Crystal; Symmetry; Case; Theory; Remark; Result
alpha-quartz SiO₂; P3₂21; copper in an interstitial position neighboring a sulfur substitutional on oxygen, charge 0, spin 1/2, about C1 symmetry, nucleus: S with 2 Si at 2.04 to 2.42 Å and 1 Cu at 2.22 Å, part of the defect, 2.22 Å from the atom with the most spin; r2SCAN on HSE06 geometries; this charge is never the stable one; "CQ(³³S) 14.8 MHz; spin density integrated over the atom's Voronoi cell 0.233 electrons"
theta-Al2O3; C2/m; Mg on Al's site next to Si on Al's site, in its lowest form at each charge; DD-r2SCAN; not checked against measurements; "relaxation volume for q = +1, EF at the VBM 4.2 Å³; relaxation volume of the defect with charge +1, electron chemical potential at the CBM 11.5 Å³"
SiH3SiHSiH3 adsorbed on Si-terminated IrSi(011) (axes b < a < c) precovered with 2.5 CH2CHCH2 per nm²; -; 1.57 nm² cell; optB88-vdW//rev-vdW-DF2; "the same calculation in rev-vdW-DF2 missed its lab check on clean surfaces; the layer rearranges into a higher form than its reference, and a lower one may exist; an adsorbate has partly split; an adsorbed state may be short-lived"; adsorption energy difference from the bare surface (positive if weaker) 0.91 eV
beta-Si₃N₄; P6₃/m; tantalum in an interstitial position, total spin moment of 2 μB in the +3 charge state and 3 μB in the +2 charge state; HSE; -; "total mass-weighted distortion ΔQ (+3/+2) 0.64 amu^½ Å; max. atomic displacement, +3/+2 0.05 Å"
amorphous Si4O5N2; -; reaction Si-N + HCl → Si-Cl + H-N of one molecule with one Si-N bond, lowest found in a search over such bonds; rev-vdW-DF2 on r2SCAN+rVV10 geometries; "the same calculation in r2SCAN+rVV10 missed its lab check on reaction energies; a learned potential made the glass"; net reaction energy E_rxn (reference: molecule in vacuum and empty glass matrix, negative values favorable) -1.21 eV
FeCl₂ (101̄4); -; reaction Fe(CH3)* + Cl* → Fe vacancy + FeCl(CH3)(g) at a top Fe atom (originally bonded to 5 Cl), in-plane supercell area: 1.50 nm2; RPBE//r2SCAN+rVV10; "not checked against measurements; includes a rearrangement of the surface; its electronic state is in doubt; the vacancy's form may be peculiar to r2SCAN+rVV10"; desorption energy (E_des) of the etch product -0.19 eV
unsupported (001) nanosheet comprising 6 cationic layers of m-Hf₀.₅Zr₀.₅O₂ (P21/c); -; alternating Hf/Zr layers, 1 × (3 O → 2 N) substitution per face per 27 Å² cell; r2SCAN+rVV10; "not checked against measurements; the k-mesh can miss a band edge"; computed bandgap (counting any surface states) 3.38 eV
V_O defect in amorphous In-Ga-Zn oxide, In/Ga/Zn = 3/1/1; -; sample #1, 168 atoms; HISS + transition-state theory with r2SCAN prefactors; "a learned potential made the glass; not checked against measurements"; log10 of the Arrhenius prefactor of the diffusivity in cm²/s for charge +2 between 100 and 400 °C -0.4
TS geometry for migration of atomic boron into Cu(110); -; B areal density 1.8 nm⁻², path endpoints: lowest-energy sites on the surface and up to 2.15 Å below it; rev-vdW-DF2; the saddle leads to a state with a displaced host atom; "B vib. freq. (fixed host, lower of 2 modes ⊥ to path) 372 cm-1; upper transverse-mode frequency of boron in the rigid-lattice approximation 528 cm-1"
short-circuited Rh(111)/Hf₀.₅Zr₀.₅O₂(111)/Rh(111) capacitor with the film in the ferroelectric Pca2_1 phase; -; 6 cation planes thick, ordered alloy, fcc Rh strained to fit the film, abrupt single-domain model, polarization counted from cubic fluorite, with 1/2 H added for each outermost cation at its top interface, at the bottom electrode; PBEsol on r2SCAN+rVV10 geometries; "the same calculation in r2SCAN+rVV10 missed its lab check; includes any change in the interface's bonding"; n-type Schottky barrier for P away from the electrode relative to P toward it -0.11 eV
the gas-phase ligand exchange GaH2(C2H5) + SiH4 → GaH3 + SiH3CH2CH3; -; -; ωB97X-D3(BJ); -; "singlet TS entropy relative to isolated reactants (T = 298 K, p = 1 bar) -157.0 J/(mol K); zero-point energy of the singlet transition state relative to the separated reactants 12.2 kJ mol⁻¹"
amorphous In-Zn oxide (In:Zn = 2:1); -; O atom (neighbours Zn at 1.91 Å (which has 4 O), In at 2.08 Å (6 O), In at 2.12 Å (5 O)), defect-free, quenched sample 1, 1 eV broadening, energy scale calibrated to ZnO's measured peak; r2SCAN with half a core hole; "not checked against measurements; a learned potential made the glass"; "O K-edge XAS peak cross-section (1st of 3 peaks) 0.98 Mb; σ_peak (O K-edge, 2nd of 3 peaks) 1.08 Mb; O K-edge XAS peak height (absolute cross section, 3rd of 3 peaks) 0.41 Mb"